Computed values

* α-cristobalite SiO2(101) with 4.9 single silanols per nm², C atom (in C8H19MoN2O; bonded to N and 3 C; one of 2 alike) of the adsorbed product of the step O-Mo(NtBu)2(NMe2)* + H2O → O-Mo(NtBu)2(OH)* + HNMe2 (earlier: Mo(NtBu)2(NMe2)2 binds at O-H and loses NMe2 as HNMe2), coverage 0.61 per nm²: r²SCAN ΔSCF on r²SCAN+rVV10 geometries (remark: its lab check passed, but had no case like this; the product may have lower forms) C 1s binding energy (referenced to the vacuum level of the adsorbate-free surface, calibrated to one measured line) 291.41 eV